When a Si vacancy with 2 N in place of 2 C beside it near the interface of SiO2 on the polar faces of 4H-SiC (3.2 Å into the 4H-SiC from interface 1, the Si face, (0001), of 4H-SiC against SiO2) is calculated with TASK (remark: one site in one model; shallow levels aren't counted; a broken-symmetry spin state), the stable charge with the Fermi level at the VBM of 4H-SiC is 0.00 e and the stable charge with the Fermi level at the CBM of 4H-SiC is -2 e.